Simulation summary

PBEsol gives H1 I1 Mn1 O1 in Pmc21 (-1% (010) biaxial strain) an electron effective mass of 0.36 m0. HSE06 predicts that Cd1 Se2 Te1 Zn2 in P3m1 has an electron effective mass of 0.12 m0. r2SCAN predicts that YNbIr2Sb2 in Pmn21 has an electron effective mass of 0.69 m0. PBEsol gives ZnMn2TiO6 in R3 (+1.5% biaxial strain in the (0001) plane) (remark: doubtful: two programs disagree under PBEsol) an electron effective mass of 2.21 m0.